First-principles data

[HSE06] Hg₂SiS₄ in I4̄2m, no. 121, (101) facet, t_film = 15.1 Å: surface energy γ = 0.1 J/m^2
[r²SCAN] YMg₂ in I4₁/amd, no. 141, (001) facet, t_film = 13.8 Å: D(E) averaged from about 0.2 eV below to about 0.2 eV above E_F = 1.004 states/eV per atom
[HISS] Zn₂AgLa in Pnma, no. 62: D(E) averaged from about 0.4 eV below to about 0.4 eV above E_F = 0.582 states/eV per atom
[HSE06] Bi₂PtNi in P3̄m1, no. 164, (112̄0) facet, t_film = 4.3 Å: D(E) averaged from about 0.2 eV below to about 0.2 eV above E_F = 0.337 states/eV per atom
[r2SCAN+rVV10] Al₂Ni₂Se₅ in P3̄m1, no. 164 (remark: not the ground state; doubtful): formation energy from the elements = -0.6 eV/atom
[PBEsol] ZnSc₃Mg in Cmcm, no. 63: D(E) averaged from about 0.2 eV below to about 0.2 eV above E_F = 1.121 states/eV per atom, Hill shear modulus = 36.78 GPa, VRH-averaged elastic modulus E = 92.23 GPa, Poisson's ratio (Voigt–Reuss–Hill average) = 0.254, longitudinal sound velocity v_l (polycrystalline) = 5.578 km s⁻¹, aggregate shear-wave velocity V_S = 3.204 km s⁻¹
[r²SCAN] AlZn₂Cu₅ in I4/mmm, no. 139, (100) facet, t_film = 3.7 Å (remark: doubtful): D(E) averaged from about 0.2 eV below to about 0.2 eV above E_F = 0.303 states/eV per atom
[PBEsol] In₃NAsSb in Cm, no. 8 (remark: without LO-TO splitting): ω_max(Γ) = 494 1/cm
[r2SCAN+D4] Bi₂Te₃ (dibismuth tritelluride) in R3m, no. 160, 2D sheet, 3 monolayers: m_e* = 0.10 m₀
[SevenNet-l3i5 (machine-learned potential)] PtIr₄V₅ in P4/mmm, no. 123: V/N = 14 Å^3/atom
[r2SCAN+rVV10] Ni₂YLa₂B₂N₃ in I4/mmm, no. 139, (100) facet, t_film = 3.6 Å: surface energy γ = 1.7 J/m^2
[PBEsol] BaSiF₆ (barium fluosilicate) in Fm3̄m, no. 225, (110) facet, t_film = 15.1 Å: calculated direct band gap = 5.227 eV
[LDA] GaMgNO in Pca2₁, no. 29, (100) facet, t_film = 8.4 Å: ionization potential (IP) = 5.3 eV
[PBEsol] SnCdCu₂SeTe₃ in Cm, no. 8: D(E) averaged from about 0.4 eV below to about 0.4 eV above E_F = 0.135 states/eV per atom
[r²SCAN] westerveldite (iron monoarsenide), (001) facet, t_film = 11.8 Å (remark: not the ground state): net magnetic moment μ = 0.9 μ_B/atom
[r²SCAN] Zr3In in P63/mmc, Tl substituting for In (site 2 of 2), 1 in 8: a = 6.310 Å, c-axis lattice parameter = 10.37 Å, ⟨d_NN⟩ (dopant site, 12-fold coordination) = 3.168 Å, change in average atomic volume = 0.057 %
[HSE06] InNiPtHf, film with its surfaces parallel to the (110) planes, about 9 Å thick, with gallium in place of the outermost indium: calculated E_g = 0.0 eV
[PBEsol] cubic CaSiO3 perovskite in Pm-3m, V substituting for Si, 1 in 8: calculated maximum bandgap in the neighbourhood of the Fermi energy = 1.640 eV, calculated energy separation between the highest filled and lowest empty states = 0.000 eV
[PBEsol] Al₂Ti in Pmmn, no. 59, (100) facet, t_film = 4.6 Å: surface energy γ = 1.6 J/m^2
[vdW-DF2] TaMn2Ga in P4/mmm, Sn substituting for Ga, 1 in 8 (remark: doubtful: the result may owe much to the strain of another method's geometry): D(E) averaged from about 0.4 eV below to about 0.4 eV above E_F = 0.782 states/eV per atom, spin polarisation of the electronic states near the Fermi level = -54.41 %, net magnetic moment of the simulation cell (spin only) = 15.78 μB, largest atomic spin magnetic moment = 1.272 μB
[TM] GaRh₆Hf in P4/mmm, no. 123, neutral interstitial O atom, simulation box of 32 atoms: D(E) averaged from about 0.4 eV below to about 0.4 eV above E_F = 0.767 states/eV per atom
[PET-OMAD-S (machine-learned potential)] La₄SrSe₅ in I4/mmm, no. 139: V/N = 28 Å^3/atom
[SCAN] MoAs (molybdenum monoarsenide) in P6̄m2, no. 187: D(E) averaged from about 0.4 eV below to about 0.4 eV above E_F = 0.431 states/eV per atom
[r2SCAN+SOC] IrCa₄ in I4₁/amd, no. 141, (001) facet, t_film = 8.1 Å: work function = 2.7 eV